Q: What does RPBE give for diffusion of the pair of substitutional Cl and a vacancy on Si sites along the (011) twin boundary in MnP-type NiSi (remark: not checked against measurements)?
A: The energy of the defect at the boundary minus that of the same defect in bulk NiSi is -0.35 eV.